Calculated properties

Calculations on a (0 0 1)-oriented surface of monoclinic Ga₃La (space group No. 12) (thickness t = 20.8 Å) with BEEF-vdW (remark: doubtful: it includes the strain energy of another functional's geometry) yield a surface energy γ of 0.86 J/m^2.
With PBEsol, we obtain for a (0 1 0)-oriented surface of monoclinic IrTi₄Zr (space group No. 12) (thickness t = 4.5 Å) a surface energy γ of 1.94 J/m^2.
Calculations on a (1 1 0)-oriented surface of monoclinic F₃In₂ (space group No. 12) (thickness t = 8.2 Å) with LAK (remark: doubtful: it includes the strain energy of another functional's geometry) yield a surface energy γ of 0.25 J/m^2.
Calculations on a (10-10)-oriented surface of rhombohedral BaGa₂Ni (space group No. 166) (thickness t = 6.0 Å) with SevenNet-l3i5 (machine-learned potential) yield a surface energy γ of 0.67 J/m^2.
Calculations on a (1 0 0)-oriented surface of tetragonal Hf₂Si (space group No. 140) (thickness t = 13.0 Å) with HSE06 (remark: doubtful: it includes the strain energy of another functional's geometry) yield a surface energy γ of 2.80 J/m^2.
Calculations on a (0 1 0)-oriented surface of orthorhombic NTiZr₂ (space group No. 71) (thickness t = 8.1 Å) with r2SCAN yield a surface energy γ of 1.92 J/m^2.
With PBEsol, we obtain for a (0 1 0)-oriented surface of orthorhombic GaMgPd (space group No. 62) (thickness t = 6.3 Å) a surface energy γ of 1.23 J/m^2.
With rVV10, we obtain for a (11-20)-oriented surface of rhombohedral CTiV (space group No. 160) (thickness t = 7.5 Å) (remark: doubtful: it includes the strain energy of another functional's geometry) a surface energy γ of 3.15 J/m^2.
With BEEF-vdW, we obtain for a (1 1 0)-oriented surface of orthorhombic BaHg₂ (space group No. 74) (thickness t = 10.8 Å) (remark: doubtful: it includes the strain energy of another functional's geometry) a surface energy γ of 0.43 J/m^2.
Calculations on a (0 1 0)-oriented surface of monoclinic ClHK₂O (space group No. 11) (thickness t = 8.3 Å) with SevenNet-0 (machine-learned potential) yield a surface energy γ of 0.25 J/m^2.
Calculations on a (1 0 1)-oriented surface of tetragonal Co₂Ni₂Pd (space group No. 139) (thickness t = 10.0 Å) with EAM (force field) yield a surface energy γ of 1.97 J/m^2.
With SOGGA, we obtain for a (1 0 0)-oriented surface of tetragonal Au₂PtY (space group No. 139) (thickness t = 4.1 Å) (remark: doubtful: it includes the strain energy of another functional's geometry) a surface energy γ of 1.56 J/m^2.
With r2SCAN, we obtain for the (0001) surface of Tb2O3 (space group P-3m1) (17.3 Å film) (remark: doubtful: the cell isn't fully relaxed) a surface energy γ of 2.13 J/m^2.
Calculations on the (10-10) surface of NbMoCo4 (space group P-3m1) (4.0 Å film) with SevenNet-0 (machine-learned potential) yield a surface energy γ of 2.26 J/m^2.
With HSE06, we obtain for a (0001)-oriented surface of rhombohedral Co₃Ge₂Zn₂ (space group No. 166) (thickness t = 6.4 Å) (remark: doubtful: it includes the strain energy of another functional's geometry) a surface energy γ of 1.30 J/m^2.
With LDA, we obtain for a (1 1 0)-oriented surface of tetragonal Ni₂ScZn (space group No. 123) (thickness t = 8.8 Å) (remark: doubtful: it includes the strain energy of another functional's geometry) a surface energy γ of 1.53 J/m^2.
Calculations on a (0 1 0)-oriented surface of orthorhombic DyIn₂Ni (space group No. 63) (thickness t = 10.2 Å) with PBEsol yield a surface energy γ of 0.99 J/m^2.
Calculations on a (1 0 1)-oriented surface of tetragonal Au₅Cu₄Mg (space group No. 123) (thickness t = 12.4 Å) with PBEsol yield a surface energy γ of 1.48 J/m^2.
With HSE06, we obtain for a (11-20)-oriented surface of trigonal ordered Mg₀.₂₅Cd₀.₇₅Se₀.₇₅Te₀.₂₅ (space group No. 156) (thickness t = 10.9 Å) a surface energy γ of 0.26 J/m^2.
Calculations on a (1 1 0)-oriented surface of orthorhombic Cu₂HgSe₂SiTe₂ (space group No. 42) (thickness t = 5.9 Å) with LDA (remark: doubtful: it includes the strain energy of another functional's geometry) yield a surface energy γ of 0.52 J/m^2.
Calculations on a (11-20)-oriented surface of hexagonal N₄Nb₂TaV (space group No. 187) (thickness t = 4.3 Å) with PBEsol yield a surface energy γ of 3.23 J/m^2.
With HSE06, we obtain for a (11-20)-oriented surface of trigonal CrMo₂N₄Ru (space group No. 156) (thickness t = 7.0 Å) (remark: doubtful: it includes the strain energy of another functional's geometry) a surface energy γ of 2.10 J/m^2.
Calculations on a (11-20)-oriented surface of rhombohedral Ba₅Sr₂ (space group No. 166) (thickness t = 3.4 Å) with PBEsol yield a surface energy γ of 0.43 J/m^2.
Calculations on a (1 1 0)-oriented surface of tetragonal ordered Zr₀.₅Ti₀.₅O₂ (space group No. 109) (thickness t = 9.4 Å) with rigid-ion Morse (force field) yield a surface energy γ of 2.06 J/m^2.